DFT results

Compound; Symmetry; System; Theory; Remark; Result
(001) orthorhombic UPt surface; Cmcm; 4.0 Å thick layer; PBEsol+SOC; -; "DOS within ~0.2 eV of E_F 3.291 states/eV per atom; largest local spin magnetic moment μ_spin 1.616 Bohr magnetons; maximum absolute site-resolved orbital moment m_orb 1.348 Bohr magnetons"
(311) cubic CaTl3 surface; Pm-3m; 7.2 Å thick layer; PBEsol; -; DOS within ~0.2 eV of E_F 0.648 states/eV per atom
rhombohedral InAu2Sb; R-3m; -; PBEsol; -; "DOS within ~0.2 eV of E_F 0.436 states/eV per atom; average Fermi velocity 11.07 10⁵ m/s"
Ag3Al; C2/m; (100) surface, 4.0 Å film; PBEsol; doubtful: the cells may differ in a second way, such as a distortion that only some of them made, so their differences needn't come from the stated change; DOS within ~0.2 eV of E_F 0.289 states/eV per atom
cubic ZrCuGa; F-43m; -; PBEsol; -; "DOS within ~0.2 eV of E_F 0.073 states/eV per atom; G_VRH 64.94 GPa; aggregate Young's modulus Y (VRH) 166.1 GPa; single-crystal elastic constant C11 213.8 GPa; single-crystal elastic constant C12 80.70 GPa; single-crystal elastic constant C44 63.88 GPa"
(100) orthorhombic Ti5Ge surface; Cmmm; 5.8 Å thick layer; r2SCAN+SOC; -; DOS within ~0.2 eV of E_F 1.119 states/eV per atom
(101) tetragonal VW surface; P4/nmm; 8.2 Å thick layer; r2SCAN+SOC; -; DOS within ~0.2 eV of E_F 0.757 states/eV per atom
(100) B19 TiPd surface; Pmma; 6.8 Å thick layer; r2SCAN; doubtful; DOS within ~0.2 eV of E_F 1.380 states/eV per atom